When WOBr4 (I4/m) is calculated with r2SCAN+rVV10, the avg. Bader charge (W) is 2.45 e, the avg. Bader charge (O) is -1.07 e and the avg. Bader charge (Br) is -0.35 e.
We ran r²SCAN on PrOBr (P4/nmm) and found that its avg. Bader charge (Pr) is 2.16 e, its avg. Bader charge (O) is -1.39 e and its avg. Bader charge (Br) is -0.77 e.
When strontium calcium cobalt fluoride (SrCa2CoF8) (P2/m) is calculated with r2SCAN+U, the avg. Bader charge (Sr) is 1.71 e, the avg. Bader charge (Ca) is 1.69 e, the avg. Bader charge (Co) is 1.57 e and the avg. Bader charge (F) is -0.83 e.
We ran r²SCAN on molybdenum iridium boride (Mo3IrB3) (Cmcm) and found that its avg. Bader charge (Mo) is 0.87 e, its avg. Bader charge (Ir) is -0.95 e and its avg. Bader charge (B) is -0.55 e.